Calculated properties

We ran r2SCAN on an H atom (neighbours Ga at 1.55 Å (which has 3 O); nearest O at 2.69 and 2.71 Å) at an O vacancy holding one H (charge 0; as H on metal; the missing O was bonded to 2 In and 1 Ga; nearest metals Ga at 2.0 Å, In at 2.3 Å, In at 2.9 Å, Ga at 3.0 Å and In at 3.5 Å) in amorphous InGaZnO4 of low density (5.24 g/cm³) (remark: not checked against measurements; a learned potential made the glass; it may ionize in a larger cell; this form is never the stable one in HSE06) and found that its ¹H isotropic hyperfine coupling constant is 9.8 MHz, its principal value of A(¹H) with the smallest magnitude is 9.0 MHz, its A_mid(¹H) (hyperfine principal value of intermediate magnitude) is 9.3 MHz and its ¹H A-tensor principal value (largest by absolute value) is 11.0 MHz.